Cl-exchanged Si(111):H (one H per top Si atom) with 7.8 H per nm² converted to Cl, removal of one surface atom as SiCl2(g), in-plane supercell area: 1.15 nm2 | HSE06//r2SCAN+rVV10 (remark: not checked against measurements; an upper bound) | removal energy of the most easily removed site found, with surface species providing any ligands: 5.54 eV